GdAlH<sub>6</sub> [R-3m] was studied in PET-OMat-S (machine-learned potential), where its lowest optical phonon at the zone centre (negative if imaginary) equals -161.2 cm⁻¹.

Sc<sub>2</sub>SSe<sub>2</sub> [C2/m] was studied in PET-MAD-S 1.6 (machine-learned potential), where its lowest optical phonon at the zone centre (negative if imaginary) equals 103.3 cm⁻¹.

K<sub>2</sub>SrO<sub>2</sub> [P-3m1] was studied in MACE-MPA-0 (machine-learned potential), where its lowest optical phonon at the zone centre (negative if imaginary) equals 79.23 cm⁻¹.

K<sub>2</sub>TlInSb<sub>2</sub> [Cm] was studied in DFT (PBEsol), where its lowest optical phonon at the zone centre (negative if imaginary) equals 48.19 cm⁻¹.

Hf<sub>3</sub>SSe<sub>5</sub> [P31m] was studied in rev-vdW-DF2, where its lowest optical phonon at the zone centre (negative if imaginary) equals 54.82 cm⁻¹.

Ti2Cu2GeSiSb2 [P-4m2] was studied in hybrid DFT (HSE06), where its lowest optical phonon at the zone centre (negative if imaginary) equals 86.34 cm⁻¹.

Within CHGNet 0.3.0 (machine-learned potential), Ru<sub>2</sub>PO<sub>5</sub> [I4<sub>1</sub>/amd] is found to have a lowest optical phonon at the zone centre (negative if imaginary) of -175.1 cm⁻¹.

Ti<sub>2</sub>NbSb [P4/mmm] was studied in PET-OMat-S (machine-learned potential), where its lowest optical phonon at the zone centre (negative if imaginary) equals 135.1 cm⁻¹.

Within PET-OMat-S (machine-learned potential), Hf5Se4 [I4/m] is found to have a lowest optical phonon at the zone centre (negative if imaginary) of 78.02 cm⁻¹.

FePd<sub>4</sub>Ni<sub>4</sub> [C2/m] was studied in DFT (PBEsol), where its lowest optical phonon at the zone centre (negative if imaginary) equals 97.08 cm⁻¹.

BaBi<sub>2</sub>O<sub>6</sub> [P-31m] was studied in DFT (PBEsol), where its lowest optical phonon at the zone centre (negative if imaginary) equals 84.84 cm⁻¹.

Within PET-OMat-S (machine-learned potential), Zr<sub>4</sub>HfAlN<sub>6</sub> [C2/m] is found to have a lowest optical phonon at the zone centre (negative if imaginary) of 123.1 cm⁻¹.

Ca2MgCu2 [Immm] was studied in DFT (r2SCAN), where its lowest optical phonon at the zone centre (negative if imaginary) equals 105.1 cm⁻¹.

SiSn [P63mc] was studied in DFT (r2SCAN), where its lowest optical phonon at the zone centre (negative if imaginary) equals 52.75 cm⁻¹.

Within DFT (PBEsol), In<sub>5</sub>P<sub>2</sub>Sb<sub>3</sub> [Immm] is found to have a lowest optical phonon at the zone centre (negative if imaginary) of 21.09 cm⁻¹.

Within PET-OMat-S (machine-learned potential), Ti<sub>5</sub>Ru<sub>3</sub> [P4/mmm] is found to have a lowest optical phonon at the zone centre (negative if imaginary) of 81.70 cm⁻¹.

YCoGeSi [Cmcm] was studied in PET-OMat-S (machine-learned potential), where its lowest optical phonon at the zone centre (negative if imaginary) equals 50.22 cm⁻¹.

Within PET-OMat-S (machine-learned potential), RuZrNbN2 [R3m] is found to have a lowest optical phonon at the zone centre (negative if imaginary) of 86.71 cm⁻¹.

Within N12, ZnSb<sub>2</sub>O<sub>6</sub> [P-31m] is found to have a lowest optical phonon at the zone centre (negative if imaginary) of 120.5 cm⁻¹, a mean electronic relative permittivity of 4.024, a long-wavelength refractive index (mean over directions) of 2.006 and a birefringence (extraordinary less ordinary index) of -0.162.

Within DFT (PBEsol), V<sub>8</sub>FeCoZn<sub>2</sub> [I4/mmm] is found to have a lowest optical phonon at the zone centre (negative if imaginary) of 61.79 cm⁻¹.

Within r2SCAN+rVV10, TaSiC2 [R3m] is found to have a lowest optical phonon at the zone centre (negative if imaginary) of -68.47 cm⁻¹.

Within PET-OMat-S (machine-learned potential), CoAg<sub>2</sub>CuSn<sub>4</sub> [P3m1] is found to have a lowest optical phonon at the zone centre (negative if imaginary) of 50.26 cm⁻¹.

PdO<sub>2</sub>F [C222<sub>1</sub>] was studied in PET-OMat-S (machine-learned potential), where its lowest optical phonon at the zone centre (negative if imaginary) equals 93.79 cm⁻¹.

WGaF<sub>6</sub> [F-43m] was studied in PET-MAD-S 1.6 (machine-learned potential), where its lowest optical phonon at the zone centre (negative if imaginary) equals -51.64 cm⁻¹.

Sc<sub>2</sub>N<sub>3</sub> [P-3m1] was studied in DFT (LDA) (remark: doubtful: it relaxed to a cell whose proportions differ from the given one's by over 8%), where its lowest optical phonon at the zone centre (negative if imaginary) equals -208.5 cm⁻¹.

Mo2S2SeTe [P3m1] (-3% biaxial strain in the (0001) plane) was studied in DFT (LDA), where its lowest optical phonon at the zone centre (negative if imaginary) equals 33.22 cm⁻¹.

Within DFT (r2SCAN), Ta<sub>3</sub>Pt<sub>2</sub>Ni [P2<sub>1</sub>/m] is found to have a lowest optical phonon at the zone centre (negative if imaginary) of 54.86 cm⁻¹.

Within DFT (PBEsol), Sc<sub>4</sub>CAs<sub>2</sub> [I4/mmm] is found to have a lowest optical phonon at the zone centre (negative if imaginary) of 113.6 cm⁻¹.

Within DFT (r2SCAN), γ-Ba<sub>4</sub>Ta<sub>2</sub>O<sub>9</sub> [P6<sub>3</sub>/m] (+2.4% uniaxial strain along [1-100], other dimensions held) is found to have a lowest optical phonon at the zone centre (negative if imaginary) of 36.71 cm⁻¹, a mean electronic relative permittivity of 3.603 and a long-wavelength refractive index (mean over directions) of 1.898.

Within SevenNet-0 (machine-learned potential), YAlTa<sub>2</sub>O<sub>8</sub> [P2] is found to have a lowest optical phonon at the zone centre (negative if imaginary) of 81.72 cm⁻¹.

Within PET-MAD-S 1.6 (machine-learned potential), Pb2Sn4ZnCdTe8 [Fmmm] is found to have a lowest optical phonon at the zone centre (negative if imaginary) of -71.70 cm⁻¹.

Nb<sub>2</sub>MoGe<sub>2</sub> [P4/mbm] was studied in HSEsol, where its lowest optical phonon at the zone centre (negative if imaginary) equals 98.04 cm⁻¹.